Simulation summary

Oᵢ-Si_C in 4H-SiC (in its lowest form at each charge) was studied in HSE06 (remark: its two charges lie on unlike sites or axes; not checked against measurements), where its thermodynamic transition level ε(0/-2) relative to the valence band maximum at a hydrostatic volumetric strain of -1.5% equals 2.813 eV, its thermodynamic transition level ε(0/-2) relative to the valence band maximum at a hydrostatic volumetric strain of +1.5% equals 2.775 eV, its ε(0/-2) − E_VBM at -2% biaxial (001) strain equals 2.643 eV, its CTL (0/-2) from the valence band edge at -1% strain, [100] uniaxial loading, most favourable orientation equals 2.752 eV and its CTL (0/-2) from the valence band edge at +1% strain, [100] uniaxial loading, most favourable orientation equals 2.799 eV.